formula & system & method & remark & ΔE per surface charge pair added by H2O uptake, vs. the bare slab (negative if favorable) [eV] \\
\hline
a free-standing (011) film of 8 cation layers cut from polar orthorhombic (Pca21) ZrO2 & polar axis c, in-plane lattice relaxed, with areas as cut, with 1 × (OH⁻ added on the positive face and H⁺ added on the negative face) per 38 Å² cell & HSE06 on r²SCAN+rVV10 geometries & not checked against measurements; rough, as the bare film leaves this phase & 0.723 \\
unsupported (011) nanosheet comprising 12 cationic layers of orthorhombic Pca21-Hf0.5Zr0.5O2 & polar axis along c, alternating Hf and Zr planes, 1 OH⁻ adsorbed on the positive surface and 1 H⁺ on the negative surface per 37 Å² cell & r²SCAN+rVV10 & not checked against measurements; rough, as the bare film leaves this phase & -1.928 \\